Simulation summary

## ordered Sn0.25Ge0.5Si0.25O2 [Cmm2, #35], (001)-plane biaxial strain: +2%, cell clamped out of plane
vdW-DF-cx results
hole mass (harmonic mean over directions): 1.477 m_e

## ordered Hf0.5Ti0.5O2 [P2_1, #4], +1% strain applied along the [100] axis
SCAN results
remark: doubtful
hole mass (harmonic mean over directions): 2.824 m_e